Simulation summary

a-HfO2 (6.7 OH/nm²), tricarbonyl(trimethylenemethane)ruthenium adsorbed on a full inhibitor layer of (dimethylamino)trimethylsilane (bound by SiMe3(NMe2) + H* → SiC3H9* + C2H7N; 2.5 per nm²), 1.19 nm² cell, gas at 10 Pa by transition-state theory on rev-vdW-DF2//r2SCAN+rVV10 (remark: not checked against measurements; one patch of a glass that a learned potential made; with estimated vibrations) -> log10 of the equilibrium site occupancy (fraction of sites) by the intact molecule at 250 °C, neglecting reactions -9.0
amorphous Al2O3 with 7.2 OH per nm², bis(tert-butylimido)bis(dimethylamido)molybdenum adsorbed on a full inhibitor layer of bis(dimethylamino)dimethylsilane (bound by SiMe2(NMe2)2 + H* → SiC4H12N* + C2H7N; 1.8 per nm²), 1.11 nm² cell, gas at 10 Pa by transition-state theory on optB88-vdW//r2SCAN+rVV10 (remark: not checked against measurements; crowded by its periodic images; one patch of a glass that a learned potential made; the slab has a lower form; with estimated vibrations) -> log10 of the equilibrium site occupancy (fraction of sites) by the intact molecule at 250 °C, neglecting reactions -7.4
bare Ru(0001) surface, tetraisopropoxohafnium adsorbed on a full inhibitor layer of butanethiol (bound by BuSH → C4H9S* + ½ H2; 5.7 per nm²), less one molecule per cell,, 1.57 nm² cell, gas at 10 Pa by transition-state theory on r2SCAN+rVV10 (remark: not checked against measurements; with estimated vibrations) -> log10 of the equilibrium site occupancy (fraction of sites) by the intact molecule at 250 °C, neglecting reactions -6.9
bare (100) face of TiN, bis(ethylcyclopentadienyl)ruthenium adsorbed on a full inhibitor layer of methanethiol (bound by MeSH → CH3S* + ½ H2; 6.2 per nm²), less one molecule per cell,, 1.78 nm² cell, gas at 10 Pa by transition-state theory on rev-vdW-DF2//r2SCAN+rVV10 (remark: not checked against measurements; with estimated vibrations) -> log10 of the equilibrium site occupancy (fraction of sites) by the intact molecule at 250 °C, neglecting reactions -9.5
methylated a-SiO2 (SiOCH model) with 2.8 Si-CH3 and 1.4 OH per nm², trimethoxy(propyl)silane adsorbed, 1.45 nm² cell, gas at 10 Pa by transition-state theory on ωB97M-V//r2SCAN+rVV10 (remark: not checked against measurements; one patch of a glass that a learned potential made; the slab may have a lower form) -> log10 of the equilibrium site occupancy (fraction of sites) by the intact molecule at 250 °C, neglecting reactions -6.3
a-Si3N4 with an areal density of 4.3 per nm² for NH2 and 4.3 per nm² for NH, tris(acetylacetonato)ruthenium adsorbed, 2.33 nm² cell, gas at 10 Pa by transition-state theory on optB88-vdW//r2SCAN+rVV10 (remark: not checked against measurements; one patch of a glass that a learned potential made; the slab has a lower form) -> log10 of the equilibrium site occupancy (fraction of sites) by the intact molecule at 250 °C, neglecting reactions -4.2
bare Mo(110) surface, dicarbonyl(methylcyclopentadienyl)(nitrosyl)molybdenum adsorbed, 1.12 nm² cell, gas at 10 Pa by transition-state theory on rev-vdW-DF2//r2SCAN+rVV10 (remark: this method missed its lab check on desorption; the adsorbed molecule has a nearly broken bond) -> log10 of the equilibrium site occupancy (fraction of sites) by the intact molecule at 250 °C, neglecting reactions 0.0
a-TiO2 (4.1 OH/nm²), bis(ethylcyclopentadienyl)ruthenium adsorbed on a full inhibitor layer of aniline (bound by aniline + OH* → C6H6N* + H2O; 2.7 per nm²), less one molecule per cell,, 1.46 nm² cell, gas at 10 Pa by transition-state theory on rev-vdW-DF2//r2SCAN+rVV10 (remark: not checked against measurements; one patch of a glass that a learned potential made; with estimated vibrations) -> log10 of the equilibrium site occupancy (fraction of sites) by the intact molecule at 250 °C, neglecting reactions -5.5
bare Cu(100) surface, MoOCl4 adsorbed, 1.01 nm² cell, gas at 10 Pa by transition-state theory on rev-vdW-DF2//r2SCAN+rVV10 (remark: this method missed its lab check on desorption; a structure isn't fully relaxed) -> log10 of the equilibrium site occupancy (fraction of sites) by the intact molecule at 250 °C, neglecting reactions 0.0
bare Co(0001) surface, (cyclopentadienyl)trimethoxohafnium adsorbed, 0.84 nm² cell, gas at 10 Pa by transition-state theory on rev-vdW-DF2//r2SCAN+rVV10 (remark: this method missed its lab check on desorption; crowded by its periodic images) -> log10 of the equilibrium site occupancy (fraction of sites) by the intact molecule at 250 °C, neglecting reactions -3.2
bare W(110) surface, MoCl5 adsorbed on a full inhibitor layer of methanethiol (bound by MeSH → CH3S* + ½ H2; 8.1 per nm²), less one molecule per cell,, 1.48 nm² cell, gas at 10 Pa by transition-state theory on rev-vdW-DF2//r2SCAN+rVV10 (remark: not checked against measurements; each molecule is taken to wait as the bound ion; the adsorbed precursor is ionized, so this holds only at about one per cell; the reference layer relaxed to a lower form; with estimated vibrations) -> log10 of the equilibrium site occupancy (fraction of sites) by the intact molecule at 400 °C, neglecting reactions 0.0
amorphous WO3 with 4.1 OH/nm² (model of the native oxide on W), HfCl4 adsorbed on a full inhibitor layer of (dimethylamino)trimethylsilane (bound by SiMe3(NMe2) + H* → SiC3H9* + C2H7N; 2.7 per nm²), 1.46 nm² cell, gas at 10 Pa by transition-state theory on rev-vdW-DF2//r2SCAN+rVV10 (remark: not checked against measurements; one patch of a glass that a learned potential made; with estimated vibrations) -> log10 of the equilibrium site occupancy (fraction of sites) by the intact molecule at 250 °C, neglecting reactions -10.1